Computed values

According to LAK on r2SCAN geometries, an O atom (bonded to 3 In and 1 Zn; 3.70 Å from the defect) at interstitial H (charge -1; as a hydroxyl; nearest metals In at 2.4 Å, In at 2.5 Å, In at 2.6 Å, Zn at 2.6 Å and In at 2.9 Å) in amorphous indium zinc oxide with an atomic In:Zn ratio of 2:1 (remark: such values missed their lab check; a learned potential made the glass; the structure isn't a minimum in HSE06; it may ionize in a larger cell; metals trap two of the electrons, and in HSE06 such forms are almost never as stable as charge +1; includes a lasting rearrangement of the glass; the sign means little, as η is near 1) has a ¹⁷O quadrupole coupling constant (C_Q) of 1.91 MHz.
According to HSE06 on r2SCAN geometries, an O atom (bonded to 3 Ga; 3.88 Å from the defect) at an O vacancy holding two H (charge 0; as two H on metals; the missing O was bonded to 1 In, 1 Ga and 1 Zn; nearest metals Ga at 1.8 Å, Zn at 1.9 Å, In at 2.2 Å, Ga at 3.2 Å and Ga at 3.5 Å) in amorphous oxide with a metal composition of In:Ga:Zn = 3:2:1 (remark: such values missed their lab check; a learned potential made the glass) has a ¹⁷O quadrupole coupling constant (C_Q) of 6.27 MHz.